Simulation summary

1. Li2SrBe4O6 [P4/ncc]: r²SCAN formation energy -2.76 eV/atom
2. Cl6KNiTl [P-31c, no. 163]: HSE computed least direct gap 3.53 eV, computed band gap with spin-orbit coupling 3.53 eV
3. Co2Ir [C2/m]: r²SCAN states at the Fermi level 0.67 per eV per atom
4. BiSe2TeY4 [P2/m, no. 10]: r²SCAN+rVV10 states at the Fermi level 0.39 per eV per atom